{"compound": "bare W(110) surface", "system": "HfCl4 adsorbed on a full inhibitor layer of CF3C2H4SH (bound by CF3C2H4SH → C3H4SF3* + ½ H2; 6.1 per nm²), less one molecule per cell,, 1.48 nm² surface unit cell, gas-phase pressure of 10 Pa", "method": "transition-state theory on optB88-vdW//r2SCAN+rVV10", "remark": "not checked against measurements; the reference layer relaxed to a lower form; with estimated vibrations", "log10 θeq of the intact molecule at 250 °C, neglecting reactions": -8.5}
{"compound": "bare a-HfO2", "system": "MoO2Cl2 adsorbed on a full inhibitor layer of aniline (bound by aniline → C6H6N* + H*; 1.7 per nm²), less one molecule per cell,, 1.19 nm² surface unit cell, gas-phase pressure of 10 Pa", "method": "transition-state theory on r2SCAN+rVV10", "remark": "not checked against measurements; one patch of a glass that a learned potential made; the reference layer relaxed to a lower form; with estimated vibrations", "log10 θeq of the intact molecule at 400 °C, neglecting reactions": 0.0}
{"compound": "bare TaN(100), cubic phase, distorted", "system": "MoCl5 adsorbed on a full inhibitor layer of pyridine (bound by pyridine → C5H4N* + ½ H2; 5.2 per nm²), less one molecule per cell,, 1.54 nm² surface unit cell, gas-phase pressure of 10 Pa", "method": "transition-state theory on rev-vdW-DF2//r2SCAN+rVV10", "remark": "not checked against measurements; each molecule is taken to wait as the bound ion; its electronic state is in doubt; the adsorbed precursor is ionized, so this holds only at about one per cell; the ideal slab's distortion is peculiar to this cell; with estimated vibrations", "log10 θeq of the intact molecule at 400 °C, neglecting reactions": -0.1}
{"compound": "bare Cu(100) surface", "system": "MoCl5 adsorbed on a full inhibitor layer of (dimethylamino)trimethylsilane (bound by SiMe3(NMe2) → SiC5H14N* + ½ H2; 2.0 per nm²), 1.01 nm² surface unit cell, gas-phase pressure of 10 Pa", "method": "transition-state theory on r2SCAN+rVV10", "remark": "not checked against measurements; the adsorbed precursor is ionized, so this holds only at about one per cell; with estimated vibrations", "log10 θeq of the intact molecule at 400 °C, neglecting reactions": 0.0}
{"compound": "O-precovered Mo(110) (θ = 0.5 ML, threefold hollows, 2×1 structure)", "system": "MoCl5 adsorbed on a full inhibitor layer of (dimethylamino)trimethylsilane (bound by SiMe3(NMe2) → SiC3H9* + C2H6N*; 1.1 per nm²), 1.82 nm² surface unit cell, gas-phase pressure of 10 Pa", "method": "transition-state theory on r2SCAN+rVV10", "remark": "not checked against measurements; with estimated vibrations", "log10 θeq of the intact molecule at 400 °C, neglecting reactions": 0.0}
{"compound": "amorphous Al2O3 with 7.2 OH per nm², carrying the product of O-H* + CoCp2 → O-Co(C5H5)* + CpH", "system": "H2 adsorbed, 1.11 nm² cell, gas at 10 Pa", "method": "transition-state theory on optB88-vdW//r2SCAN+rVV10", "remark": "not checked against measurements; includes a rearrangement of the surface; its electronic state is in doubt; one patch of a glass that a learned potential made; the precursor's own reaction is doubtful; the slab has a lower form", "log10 θeq of the intact molecule at 250 °C, neglecting reactions": -10.3}
{"compound": "bare Ru(10-10) surface", "system": "MoCl5 adsorbed on a full inhibitor layer of aniline (bound by aniline → C6H6N* + ½ H2; 3.3 per nm²), less one molecule per cell,, 0.92 nm² surface unit cell, gas-phase pressure of 10 Pa", "method": "transition-state theory on r2SCAN+rVV10", "remark": "not checked against measurements; r2SCAN+rVV10's magnetism here may be an artefact; with estimated vibrations", "log10 θeq of the intact molecule at 400 °C, neglecting reactions": 0.0}
{"compound": "amorphous SiO2 with 4.1 OH per nm²", "system": "HfCl4 adsorbed on a full inhibitor layer of octylphosphonic acid (bound by OctPO3H2 + OH* → PC8H18O3* + H2O; 4.1 per nm²), less one molecule per cell,, 1.45 nm² cell, gas at 10 Pa", "method": "transition-state theory on HSE06-D3(BJ)//r2SCAN+rVV10", "remark": "not checked against measurements; it binds more strongly between the inhibitors; one patch of a glass that a learned potential made; rates may be too high at low temperature; the reference layer relaxed to a lower form; the slab has a lower form; with estimated vibrations", "log10 θeq of the intact molecule at 250 °C, neglecting reactions": -6.3}
{"compound": "TiN(111) capped with a complete NH layer in place of the next N layer", "system": "(cyclopentadienyl)tris(dimethylamido)hafnium adsorbed, 0.93 nm² surface unit cell, gas-phase pressure of 10 Pa", "method": "transition-state theory on optB88-vdW//r2SCAN+rVV10", "remark": "not checked against measurements", "log10 θeq of the intact molecule at 250 °C, neglecting reactions": -5.5}
{"compound": "wurtzite-phase ZnO(0001) hydroxylated to a coverage of 5.6 bridge-bonded OH per nm²", "system": "tricarbonyl(trimethylenemethane)ruthenium adsorbed on a full inhibitor layer of (dimethylamino)trimethylsilane (bound by SiMe3(NMe2) + H* → SiC3H9* + C2H7N; 2.8 per nm²), less one molecule per cell,, 1.44 nm² surface unit cell, gas-phase pressure of 10 Pa", "method": "transition-state theory on ωB97M-V//r2SCAN+rVV10", "remark": "not checked against measurements; the polar slab has an unscreened field; with estimated vibrations", "log10 θeq of the intact molecule at 250 °C, neglecting reactions": -5.8}
{"compound": "bare Co(0001) surface", "system": "MoCl5 adsorbed on a full inhibitor layer of butanal (bound by butanal → C4H7O* + ½ H2; 6.1 per nm²), 1.47 nm² surface unit cell, gas-phase pressure of 10 Pa", "method": "transition-state theory on r2SCAN+rVV10", "remark": "not checked against measurements; the adsorbed precursor is ionized, so this holds only at about one per cell; with estimated vibrations", "log10 θeq of the intact molecule at 400 °C, neglecting reactions": -4.7}
{"compound": "dimerized (100) face of Si0.5Ge0.5 (2×1 reconstruction, every dimer atom singly H-terminated)", "system": "Si3H8 adsorbed, 1.22 nm² surface unit cell, gas-phase pressure of 10 Pa", "method": "transition-state theory on optB88-vdW//r2SCAN+rVV10", "remark": "not checked against measurements; one random arrangement of the alloy", "log10 θeq of the intact molecule at 250 °C, neglecting reactions": -7.9}